Simulation summary

When Y2Co2CIn2 [C2/m] is calculated with PET-OMat-S (machine-learned potential) (remark: without LO-TO splitting), the top optical phonon is 898 cm-1.
We ran DFT (r2SCAN) on Ag₃Au₅Ti₄ [#44] and found that its lattice constant a is 4.332 Å, its lattice constant b is 4.335 Å, its lattice constant c is 22.06 Å, its density is 12.03 g/cm³ and its mean distance to the nearest neighbour is 2.792 Å.
We ran LC-ωPBE on Ag₂Cl₆Te [#148] (ε_biax = +1% in the (112̄0) plane) and found that its computed band gap is 8.1 eV.
When AuInSTe [#160] is calculated with DFT (r2SCAN), the density of states within about 0.2 eV of the Fermi level is 0.261 states/eV per atom.